First-principles data

the wet-etch step in which HF and H₃O⁺ in water jointly break the Al-O bond of the Al₂O₃ cluster model AlCl₂(H₂O)-OAl(OH)₂(H₂O) (with 3 extra waters treated explicitly, 1 mol L⁻¹ preassembled etchant, metal first coordinates the incoming group) was studied in LC-ωPBE-D3(BJ)/SMD//B3LYP-D4 (remark: this method missed its lab check; the change with temperature is unreliable; the metal has fewer neighbors than in many solids, so may react far more easily than its film; the metal may hold too few waters; ωB97M-V's barriers on metals are below measured ones; forms with a further bridge, which can be much lower, were left out), where its per-bond log10 TST rate (rate in s⁻¹) for 1 M preassociated etchant at T = 80 °C equals 6.1. Within r2SCAN-D4/SMD//B3LYP-D4, the aqueous cleavage of the Sn-O bond of Sn(OH)3-OZn(OH)(H2O)2 (a cluster model of an oxide of In, Ga, Zn or Sn, such as IGZO or ITO) by oxalic acid (3 further explicit waters, etchant at 1 mol/L, a path on which the metal first binds the new group) (remark: this method missed its lab check; the change with temperature is unreliable; the metal has fewer neighbors than in many solids, so may react far more easily than its film; the metal may hold too few waters; ωB97M-V's barriers on metals are below measured ones; forms with a further bridge, which can be much lower, were left out) is found to have a log10(k_Eyring/s⁻¹) per bond at 80 °C with 1 mol/L etchant of 1.3. Within PBE0-D3(BJ)/SMD//B3LYP-D4, aqueous-phase B–N bond cleavage of B(NH₂)₂–NHB(NH₂)₂ by the F⁻ anion (cluster model of boron nitride) (associative attack at 1 molar etchant, with 3 more water molecules included explicitly) (remark: this method missed its lab check; the change with temperature is unreliable) is found to have a log10(k_Eyring/s⁻¹) per bond at 80 °C with 1 mol/L etchant of -6.4. the aqueous cleavage of the Si-N bond of Si(OPO(OH)2)(OH)2-NHSiH3 (a cluster model of nitride in phosphoric acid) by H2F3⁻ (associative attack at 1 molar etchant, with 3 more water molecules included explicitly) was studied in r2SCAN-D4/SMD//B3LYP-D4 (remark: this method missed its lab check; the change with temperature is unreliable; ωB97M-V's Si-N barriers are far below those from measured etch rates), where its log10(k_Eyring/s⁻¹) per bond at 80 °C with 1 mol/L etchant equals 9.5. the OH⁻ etching of the Si-H bond of the SiH₂(CH₃)-H cluster (model for H-rich SiC or SiCO) in water (associative attack at 1 molar etchant, with 3 more water molecules included explicitly) was studied in ωB97M-V/C-PCM//B3LYP-D4 (remark: this method missed its lab check; the change with temperature is unreliable), where its log10(k_Eyring/s⁻¹) per bond at 80 °C with 1 mol/L etchant equals 2.5. Within r2SCAN-D4/SMD//B3LYP-D4, silicon–oxygen bond rupture by F⁻ together with NH₄⁺ in water for the Si(OSiH₃)(CH₃)₂–OSiH₃ cluster representing a low-k organosilicate (1 M pre-complexed etchant, +3 explicit H2O, associative route) (remark: this method missed its lab check; the change with temperature is unreliable) is found to have a per-bond log10 TST rate (rate in s⁻¹) for 1 M preassociated etchant at T = 80 °C of 0.0. HF₂⁻-mediated Si–O bond scission in the SiO₂ model cluster SiF₃-OSi(OH)₃ in water (1 explicit waters beyond the reactants, c(etchant) = 1 mol/L, associative) was studied in r2SCAN-D4/SMD//B3LYP-D4 (remark: this method missed its lab check; the change with temperature is unreliable; with so few waters the barrier may be far off), where its log10(k_Eyring/s⁻¹) per bond at 80 °C with 1 mol/L etchant equals 7.6. the reaction in which H₂O₂ in water oxidizes the germanium–silicon bond of the SiGe model cluster Ge(SiH₃)₂(OH)-SiH₃ (explicit solvation by 3 extra waters, 1 molar etchant, oxidation in more than one elementary step) was studied in r2SCAN-D4/SMD//B3LYP-D4 (remark: this method missed its lab check; the change with temperature is unreliable; ωB97M-V's barriers for Ge and SiGe are far above those from measured etch rates), where its log10(k_Eyring/s⁻¹) per bond at 80 °C with 1 mol/L etchant equals 1.5.